rev-vdW-DF2 gives Co(acac)2 adsorbed on Si-terminated CoSi2(111) precovered with 6.1 Co per nm² (1.49 nm² cell, acac: acetylacetonate) a shortest Co–Si bond length between adsorbate and surface of 2.52 angstrom, a shortest Co-Co bond length at the adsorbate/surface interface of 2.63 angstrom, a shortest C–Co bond length between adsorbate and surface of 2.08 angstrom, a shortest O–Co bond length between adsorbate and surface of 1.95 angstrom, a longest C-C bond length in the adsorbate of 1.51 angstrom and a length of the longest Co-O bond within the adsorbed species of 1.91 angstrom.